## Cu substituting for Co at the coincidence interface of Si-terminated CoSi2(111) with bcc Ta(110), substituting on the most compressed Co site, one solute atom per 1.22 nm², matched at 5:8 surface cells, rotated by 24.7°, Ta strained by 0.5% and -1.5%
r²SCAN results
remark: not checked against measurements; an idealized interface, with no sites tried inside the Ta
segregation energy from a substitutional site in bulk CoSi2 (negative if bound): 0.48 eV